bare (111)-oriented iridium surface, Hf atom (in Cl3Hf; bonded to 3 Cl, and to 3 Ir of the surface) of the adsorbed product of the step HfCl4 → HfCl3* + Cl*, 0.98 nm⁻² coverage | PBEsol ΔSCF on r2SCAN+rVV10 geometries (remark: its lab check passed, but had no case like this; its calibration, in a metal, may not carry over; the product may have lower forms; less sure for a transition metal in a compound) | core-level Hf 4f7/2 binding energy (from the Fermi level, calibrated to one measured line) 15.40 eV
hydroxylated m-HfO2(-111) with terminal and bridging OH coverages of 2.3 and 2.3 nm⁻², surface Hf atom (bonded to 6 O, and to Cl of the adsorbate; 1.6 Å below the adsorbate-free surface's top heavy atom; one of 3 alike) beside intact adsorbed ZrCl4, 0.76 nm⁻² coverage | PBEsol ΔSCF on r2SCAN+rVV10 geometries (remark: its lab check passed, but had no case like this; its calibration, in a metal, may not carry over; at best metastable, as a reacted form is lower; a bond of the surface opens; less sure for a transition metal in a compound) | core-level Hf 4f7/2 binding energy (from the vacuum level of the adsorbate-free surface, calibrated to one measured line) 21.15 eV
OH-terminated α-cristobalite SiO2(101) bearing 4.9 single Si–OH groups per square nanometer, Hf atom (in C6H17HfN2O2; bonded to 2 N and 2 O, and to 2 O of the surface) of the adsorbed product of the step O-Hf(NEtMe)3* + H2O2 → O-Hf(NEtMe)2(OOH)* + HNEtMe (earlier: Hf(NEtMe)4 binds at O-H and loses NEtMe as HNEtMe), 0.61 nm⁻² coverage | HSE06 ΔSCF on r2SCAN+rVV10 geometries (remark: its lab check passed, but had no case like this; its calibration, in a metal, may not carry over; the product may have lower forms; less sure for a transition metal in a compound) | core-level Hf 4f7/2 binding energy (from the vacuum level of the adsorbate-free surface, calibrated to one measured line) 21.25 eV
bare W(110), Hf atom (bonded to 4 Cl, and to 4 W of the surface) of intact adsorbed HfCl4, coverage 0.88 per nm² | r2SCAN ΔSCF on r2SCAN+rVV10 geometries (remark: its lab check passed, but had no case like this; its calibration, in a metal, may not carry over; less sure for a transition metal in a compound) | core-level Hf 4f7/2 binding energy (from the Fermi level, calibrated to one measured line) 15.18 eV
β-Si3N4(0001) with 6.0 OH and 6.0 NH per nm², Hf atom (in C8H25HfN4; bonded to 4 N, and to O of the surface) of reacted Hf(NMe2)4 (turned into C8H25HfN4 (with H from the slab, on O)), coverage 0.67 per nm² | HSE06 ΔSCF on r2SCAN+rVV10 geometries (remark: its lab check passed, but had no case like this; the surface is metastable, as it has a lower form; its calibration, in a metal, may not carry over; other products may be lower; less sure for a transition metal in a compound) | core-level Hf 4f7/2 binding energy (from the vacuum level of the adsorbate-free surface, calibrated to one measured line) 20.67 eV
bare (110) face of GaAs, Hf atom (bonded to 4 Cl, and to 2 As and Ga of the surface) of intact adsorbed HfCl4, 0.74 nm⁻² coverage | HSE06 ΔSCF on r2SCAN+rVV10 geometries (remark: its lab check passed, but had no case like this; its calibration, in a metal, may not carry over; less sure, as electrons probably drifted into a level that the hole pulls down; less sure for a transition metal in a compound) | core-level Hf 4f7/2 binding energy (from the vacuum level of the adsorbate-free surface, calibrated to one measured line) 22.15 eV
bare (111)-oriented rhodium surface, Hf atom (bonded to 4 N, and to 3 Rh of the surface) of intact adsorbed Hf(NMe2)4, 1.01 nm⁻² coverage | RPBE ΔSCF on r2SCAN+rVV10 geometries (remark: its lab check passed, but had no case like this; its calibration, in a metal, may not carry over; less sure for a transition metal in a compound) | core-level Hf 4f7/2 binding energy (from the Fermi level, calibrated to one measured line) 15.03 eV
clean rutile TiO2(110), Hf atom (in C6H18HfN3; bonded to 3 N, and to 3 O of the surface) of the adsorbed product of the step Hf(NMe2)4 → Hf(NMe2)3* + NMe2*, 0.87 nm⁻² coverage | HSE06 ΔSCF on r2SCAN+rVV10 geometries (remark: its lab check passed, but had no case like this; its calibration, in a metal, may not carry over; the product may have lower forms; less sure for a transition metal in a compound) | core-level Hf 4f7/2 binding energy (from the vacuum level of the adsorbate-free surface, calibrated to one measured line) 21.66 eV
bare CoSi2(111), ending in a Si-Co-Si trilayer, Hf atom (bonded to 4 N, and to 3 Co of the surface) of intact adsorbed Hf(NMe2)4, coverage 0.91 per nm² | r2SCAN ΔSCF on r2SCAN+rVV10 geometries (remark: its lab check passed, but had no case like this; its calibration, in a metal, may not carry over; less sure for a transition metal in a compound) | core-level Hf 4f7/2 binding energy (from the Fermi level, calibrated to one measured line) 15.80 eV
amorphous Al2O3 surface with OH at an areal density of 7.2 nm⁻², Hf atom (bonded to 4 Br, and to 3 O of the surface) of intact adsorbed HfBr4, 0.90 nm⁻² coverage | PBEsol ΔSCF on r2SCAN+rVV10 geometries (remark: its lab check passed, but had no case like this; one small patch, and a learned potential made the glass; the surface is metastable, as it has a lower form; its calibration, in a metal, may not carry over; a bond of the surface opens; less sure for a transition metal in a compound) | core-level Hf 4f7/2 binding energy (from the vacuum level of the adsorbate-free surface, calibrated to one measured line) 21.67 eV
bare RuAl(110), Hf atom (bonded to 4 I, and to 2 Ru and 2 Al of the surface) of intact adsorbed HfI4, coverage 1.00 per nm² | RPBE ΔSCF on r2SCAN+rVV10 geometries (remark: its lab check passed, but had no case like this; partly dissociated, with a bond stretched by over 18%; its calibration, in a metal, may not carry over; less sure for a transition metal in a compound) | core-level Hf 4f7/2 binding energy (from the Fermi level, calibrated to one measured line) 15.32 eV
Mo(110)-(2×1)-O (θ = 1/2, 3-fold hollow sites), Hf atom (in Cl3Hf; bonded to 3 Cl, and to 2 O and Mo of the surface) of the adsorbed product of the step HfCl4 → HfCl3* + Cl*, 0.89 nm⁻² coverage | RPBE ΔSCF on r2SCAN+rVV10 geometries (remark: its lab check passed, but had no case like this; its calibration, in a metal, may not carry over; the product may have lower forms; less sure for a transition metal in a compound) | core-level Hf 4f7/2 binding energy (from the Fermi level, calibrated to one measured line) 16.12 eV
bare (0001)-oriented ruthenium surface, Hf atom (in C6H18HfN3; bonded to 3 N, and to 3 Ru of the surface) of the adsorbed product of the step Hf(NMe2)4 → Hf(NMe2)3* + NMe2*, 0.99 nm⁻² coverage | RPBE ΔSCF on r2SCAN+rVV10 geometries (remark: its lab check passed, but had no case like this; its calibration, in a metal, may not carry over; the product may have lower forms; less sure for a transition metal in a compound) | core-level Hf 4f7/2 binding energy (from the Fermi level, calibrated to one measured line) 14.80 eV
pristine (010) facet of β-phase Ga2O3, Hf atom (in Cl3Hf; bonded to 3 Cl, and to 2 O of the surface) of the adsorbed product of the step HfCl4 → HfCl3* + Cl*, 0.73 nm⁻² coverage | PBEsol ΔSCF on r2SCAN+rVV10 geometries (remark: its lab check passed, but had no case like this; the surface is metastable, as it has a lower form; its calibration, in a metal, may not carry over; the product may have lower forms; less sure for a transition metal in a compound) | core-level Hf 4f7/2 binding energy (from the vacuum level of the adsorbate-free surface, calibrated to one measured line) 22.58 eV